Compound & System & Theory & Remark & Result \\
\hline
Si(110), with one H on each top Si atom & RuO4 adsorbed, 1.25 nm² cell & transition-state theory on rev-vdW-DF2//r²SCAN+rVV10 & not checked against measurements; a lower, reacted state exists; an electron probably moves on adsorption & Arrhenius E_des for intact molecular desorption at 250 °C 0.20 eV; log10 k_des (k_des in s⁻¹) for desorption of the intact molecule at 150 °C 12.4; log10 k_des (k_des in s⁻¹) for desorption of the intact molecule at 250 °C 12.9 \\
clean (0001) facet of Ru & bis(cyclopentadienyl)cobalt adsorbed on a full inhibitor layer of (dimethylamino)trimethylsilane (bound by SiMe3(NMe2) → SiC5H14N* + ½ H2; 1.9 per nm²), less one molecule per cell,, A = 1.57 nm² per cell & transition-state theory on rev-vdW-DF2//r²SCAN+rVV10 & not checked against measurements; with estimated vibrations & Arrhenius E_des for intact molecular desorption at 250 °C 1.39 eV; log10 k_des (k_des in s⁻¹) for desorption of the intact molecule at 150 °C 1.3; log10 k_des (k_des in s⁻¹) for desorption of the intact molecule at 250 °C 4.5; log10 k_des (k_des in s⁻¹) for desorption of the intact molecule at 350 °C 6.6 \\
a-HfO2 (6.7 OH/nm²) & 1-octanethiol adsorbed, A = 2.39 nm² per cell & transition-state theory on optB88-vdW//r²SCAN+rVV10 & not checked against measurements; one patch of a glass that a learned potential made & Arrhenius E_des for intact molecular desorption at 250 °C 1.56 eV; log10 k_des (k_des in s⁻¹) for desorption of the intact molecule at 150 °C 0.9; log10 k_des (k_des in s⁻¹) for desorption of the intact molecule at 250 °C 4.5; log10 k_des (k_des in s⁻¹) for desorption of the intact molecule at 350 °C 6.9; log10 k_des (k_des in s⁻¹) for desorption of the intact molecule at 450 °C 8.6 \\
amorphous WO3 with 4.1 OH per nm² (a model of tungsten's native oxide) & (2,4-dimethylpentadienyl)(ethylcyclopentadienyl)ruthenium adsorbed, 1.46 nm² cell & transition-state theory on HSE06-D3(BJ)//r²SCAN+rVV10 & not checked against measurements; one patch of a glass that a learned potential made & Arrhenius E_des for intact molecular desorption at 250 °C 1.06 eV; log10 k_des (k_des in s⁻¹) for desorption of the intact molecule at 150 °C 5.7; log10 k_des (k_des in s⁻¹) for desorption of the intact molecule at 250 °C 8.2; log10 k_des (k_des in s⁻¹) for desorption of the intact molecule at 350 °C 9.8; log10 k_des (k_des in s⁻¹) for desorption of the intact molecule at 450 °C 11.0 \\
bare W(110) & MoF6 adsorbed on a full inhibitor layer of butanal (bound by butanal → C4H7O* + ½ H2; 4.0 per nm²), less one molecule per cell,, 1.48 nm² cell & transition-state theory on optB88-vdW//r²SCAN+rVV10 & not checked against measurements; with estimated vibrations & Arrhenius E_des for intact molecular desorption at 400 °C 2.78 eV; log10 k_des (k_des in s⁻¹) for desorption of the intact molecule at 250 °C -10.3; log10 k_des (k_des in s⁻¹) for desorption of the intact molecule at 400 °C -4.3; log10 k_des (k_des in s⁻¹) for desorption of the intact molecule at 550 °C -0.5 \\
clean NiSi(010) (Pnma setting, b the shortest axis) & bis(ethylcyclopentadienyl)ruthenium adsorbed on a full inhibitor layer of butanethiol (bound by BuSH → C4H9S* + H*; 4.4 per nm²), A = 1.13 nm² per cell & transition-state theory on optB88-vdW//r²SCAN+rVV10 & not checked against measurements; the slab has a lower form; with estimated vibrations & Arrhenius E_des for intact molecular desorption at 250 °C 0.94 eV; log10 k_des (k_des in s⁻¹) for desorption of the intact molecule at 150 °C 7.0; log10 k_des (k_des in s⁻¹) for desorption of the intact molecule at 250 °C 9.1; log10 k_des (k_des in s⁻¹) for desorption of the intact molecule at 350 °C 10.6 \\
Si0.5Ge0.5(100) surface in which each Si–Ge dimer has OH on Si and H on Ge, with the OH alternating between the two sides of the row & RuO4 adsorbed, A = 1.22 nm² per cell & transition-state theory on optB88-vdW//r²SCAN+rVV10 & not checked against measurements; a lower, reacted state exists; an electron probably moves on adsorption; one random arrangement of the alloy & Arrhenius E_des for intact molecular desorption at 250 °C 0.82 eV; log10 k_des (k_des in s⁻¹) for desorption of the intact molecule at 150 °C 6.1; log10 k_des (k_des in s⁻¹) for desorption of the intact molecule at 250 °C 8.0; log10 k_des (k_des in s⁻¹) for desorption of the intact molecule at 350 °C 9.3; log10 k_des (k_des in s⁻¹) for desorption of the intact molecule at 450 °C 10.2 \\
a-SiO2 (4.1 OH/nm²) & tricarbonyl(trimethylenemethane)ruthenium adsorbed on a full inhibitor layer of phenylphosphonic acid (bound by PhPO3H2 + OH* → PC6H6O3* + H2O; 3.4 per nm²), less one molecule per cell,, A = 1.45 nm² per cell & transition-state theory on r²SCAN+rVV10 & not checked against measurements; one patch of a glass that a learned potential made; the slab has a lower form; with estimated vibrations & Arrhenius E_des for intact molecular desorption at 250 °C 0.70 eV; log₁₀ of the Arrhenius prefactor for desorption of the intact molecule, in s⁻¹, at 250 °C 17.6; log10 k_des (k_des in s⁻¹) for desorption of the intact molecule at 150 °C 9.2; log10 k_des (k_des in s⁻¹) for desorption of the intact molecule at 250 °C 10.8; log10 k_des (k_des in s⁻¹) for desorption of the intact molecule at 350 °C 11.9 \\